Calculated properties

Task: estimate the PET-OMAD-S (machine-learned potential) result for Zn2Si2As3P (C2).
Answer: polycrystalline shear modulus in the Voigt-Reuss-Hill approximation 45.19 GPa, E_Hill 113.2 GPa, alloy formation enthalpy from the I-42d parent compounds ZnSiP2 and ZnSiAs2 3.049 meV per atom, isotropic Poisson ratio (VRH) 0.253, polycrystalline longitudinal sound velocity 5.541 km s⁻¹ and transverse wave speed cT in a polycrystalline solid 3.188 km s⁻¹